First-principles data

Within DFT-r2SCAN, the Mn-O pair (Mn on Cu's site and interstitial O) in Cu (Fm-3m) (108-site supercell, 1.90 Å apart, sharing 4 host neighbours, O beside 5 Cu) (remark: not checked against measurements) is found to have a binding energy E_b (positive values indicate an attractive interaction) of 0.478 eV.
The substitutional-interstitial Ti-H pair (Ti on the Ru site) in ruthenium (P6₃/mmc) (96-site supercell, 3.29 Å apart, sharing 3 host neighbours, H beside 6 Ru) was studied in RPBE on rescaled r2SCAN geometries (remark: not checked against measurements), where its binding energy E_b (positive values indicate an attractive interaction) equals 0.049 eV.
Within RPBE on rescaled r2SCAN geometries, a pair of boron and hydrogen interstitials in molybdenum (Im3̄m) (108-site supercell, 3.10 Å apart, sharing 1 host neighbour, B beside 6 Mo, H beside 4 Mo) (remark: not checked against measurements) is found to have a binding energy E_b (positive values indicate an attractive interaction) of -0.017 eV.